Calculated properties

Q: What does DFT-PBEsol give for hexagonal N2 Ta1 Ti1 (space group P-6m2)?
A: The wavenumber of the lowest-lying optical phonon at the Brillouin zone centre (negative if imaginary) is 182.3 cm⁻¹, the phonon-induced electrical resistivity parallel to the basal plane at room temperature is 31.00 μΩ cm, the c-axis resistivity due to electron-phonon scattering at room temperature is 13.02 μΩ cm, the λep is 0.411 and the electronic MFP λe (T = 300 K) is 5.889 nm.

Q: What does PET-OMAD-S (machine-learned potential) give for rhombohedral ordered In0.25Al0.75As (space group R3m)?
A: The elastic stiffness constant C44 is 27.74 GPa, the Poisson's ratio (Voigt–Reuss–Hill average) is 0.286, the Vickers hardness HV from an empirical formula is 4.787 GPa, the polycrystalline P-wave velocity is 4.982 km/s, the vt (polycrystal) is 2.729 km/s and the Debye temperature from elastic wave velocities is 313.4 K.

Task: estimate the optB88-vdW result for TaTiMo (space group P3m1).
Answer: calculated bandgap 0.00 eV

Task: estimate the PET-OMat-S (machine-learned potential) result for tetragonal C3 Ta2 Ti1 (space group I4/mmm).
Answer: enthalpy of formation -0.77 eV atom⁻¹

Q: What does DFT (r2SCAN) give for cubic CeO2 (-1% biaxial strain in the (001) plane)?
A: The wavenumber of the lowest-lying optical phonon at the Brillouin zone centre (negative if imaginary) is 281.8 cm⁻¹.

Q: What does DFT (r2SCAN) give for trigonal Ag1 Cu1 Sn2 (space group P-3m1)?
A: The elastic stiffness constant C13 is 49.43 GPa, the elastic stiffness constant C33 is 119.2 GPa, the elastic stiffness constant C44 is 35.43 GPa, the Drude plasma energy ħω_p averaged over directions is 7.487 eV, the bare in-plane plasma frequency ωp,ab is 8.017 eV and the Drude plasma frequency for light polarized along c is 6.293 eV.

Task: estimate the HSE06@PBE result for ZnO (space group F-43m) (+3% biaxial strain in the (111) plane).
Answer: calculated bandgap 2.27 eV
Measurements on unstrained ZnO (zinc blende, F-43m) find a band gap of 3.27 eV.

Task: estimate the mBJ result for rutile SnO2 (space group P4_2/mnm).
Answer: hole conductivity effective mass (directional harmonic mean) 1.915 m0